With HSE06 hybrid DFT, we obtain for Be on B's site next to Mg on B's site in BN in F-43m (charge -1, spin 1/2, about Cs symmetry, nucleus: N with 3 B at 1.50 to 1.52 Å and 1 Mg at 1.85 Å, 2.96 Å from the atom with the most spin) an isotropic ¹⁴N hyperfine coupling a of 1.90 MHz, an axial ¹⁴N hyperfine coupling b (A∥ = a + 2b) of 2.05 MHz, a quadrupole coupling eQVzz/h of ¹⁴N of -3.01 MHz, a field-gradient asymmetry η of 0.03, a net spin on the atom (in its Voronoi cell) of 0.032 electrons and a net s spin on the atom (in its PAW sphere) of 0.001 electrons. Calculations on a C-for-N substitution adjacent to a C-for-N substitution in sinoite (Si2N2O) (charge -1, spin 1/2, about C1 symmetry, nucleus: N with 3 Si at 1.71 to 1.75 Å, 5.53 Å from the atom with the most spin) with r2SCAN on HSE06 geometries (remark: in a test radical the isotropic part was over 25% off the all-electron value) yield an isotropic ¹⁴N hyperfine coupling a of 5.91 MHz and an axial ¹⁴N hyperfine coupling b (A∥ = a + 2b) of 0.75 MHz. Calculations on a W-for-Al substitution in w-AlN (charge -1, spin 2, about Cs symmetry, nucleus: N with 3 Al at 1.84 to 1.85 Å and 1 W at 2.03 Å, 2.03 Å from the atom with the most spin) with PBEsol on HSE06 geometries (remark: sensitive to the k-mesh) yield an isotropic ¹⁴N hyperfine coupling a of 0.24 MHz, an axial ¹⁴N hyperfine coupling b (A∥ = a + 2b) of -0.98 MHz, a quadrupole coupling eQVzz/h of ¹⁴N of 0.62 MHz and a net spin on the atom (in its Voronoi cell) of 0.182 electrons. With r2SCAN on HSE06 geometries, we obtain for antisite Si on the N sublattice adjacent to antisite Si on the N sublattice in beta-Si3N4 in P63/m, No. 176 (charge +1, spin 1/2, on the N site with 3 Si at a mean 1.73 Å and the N site with 3 Si at a mean 1.73 Å, about C3 symmetry, nucleus: N with 3 Si at 1.78 Å, 2.94 Å from the atom with the most spin) (remark: this charge is never the stable one; in a test radical the isotropic part was over 25% off the all-electron value) an isotropic ¹⁴N hyperfine coupling a of 7.97 MHz and an axial ¹⁴N hyperfine coupling b (A∥ = a + 2b) of 3.08 MHz. Calculations on a vacant N site adjacent to an In-for-Ga substitution in α-GaN (charge +2, spin 1/2, about Cs symmetry, nucleus: N with 3 Ga at 1.92 to 1.95 Å and 1 In at 2.11 Å, 2.11 Å from the atom with the most spin) with HSE06 hybrid DFT yield an isotropic ¹⁴N hyperfine coupling a of 5.04 MHz, an axial ¹⁴N hyperfine coupling b (A∥ = a + 2b) of 2.68 MHz, a quadrupole coupling eQVzz/h of ¹⁴N of 0.74 MHz, a field-gradient asymmetry η of 0.11, a net spin on the atom (in its Voronoi cell) of 0.050 electrons and a net s spin on the atom (in its PAW sphere) of 0.002 electrons. Calculations on a Zn-for-Sn substitution adjacent to a N-for-O substitution in rutile SnO2 in P42/mnm, No. 136 (charge 0, spin 1/2, about C1 symmetry, nucleus: N with 1 O at 1.34 Å and 2 Sn at 2.16 to 2.17 Å, part of the defect and with the most spin) with r2SCAN on HSE06 geometries (remark: in a test radical the isotropic part was over 25% off the all-electron value) yield an isotropic ¹⁴N hyperfine coupling a of 52.8 MHz and an axial ¹⁴N hyperfine coupling b (A∥ = a + 2b) of 35.8 MHz. With HSE06 hybrid DFT, we obtain for a N-for-O substitution adjacent to a Ga-for-In substitution in bixbyite In2O3 in Ia-3, No. 206 (charge +3, spin 1, on the In site with 6 O at a mean 2.19 Å, about C1 symmetry, nucleus: N with 1 O at 1.25 Å and 1 Ga at 2.06 Å, part of the defect and with the most spin) (remark: the ground state is unsure) an isotropic ¹⁴N hyperfine coupling a of 19.0 MHz, an axial ¹⁴N hyperfine coupling b (A∥ = a + 2b) of -16.3 MHz, a quadrupole coupling eQVzz/h of ¹⁴N of 1.80 MHz, a field-gradient asymmetry η of 0.51, a net spin on the atom (in its Voronoi cell) of 1.161 electrons and a net s spin on the atom (in its PAW sphere) of 0.027 electrons. Calculations on Ga on Ge's site next to N on Ge's site in diamond-cubic Ge in Fd-3m (at the measured lattice, charge -1, spin 1/2, about C3v symmetry, nucleus: N with 3 Ge at 2.08 Å and 1 Ga at 2.14 Å, part of the defect, 2.08 Å from the atom with the most spin) with DD-PBE0 on HSE06 geometries (remark: the cell is far too small for this state; sensitive to the k-mesh) yield an isotropic ¹⁴N hyperfine coupling a of 114 MHz, an axial ¹⁴N hyperfine coupling b (A∥ = a + 2b) of 0.85 MHz, a quadrupole coupling eQVzz/h of ¹⁴N of -1.17 MHz and a net spin on the atom (in its Voronoi cell) of 0.058 electrons.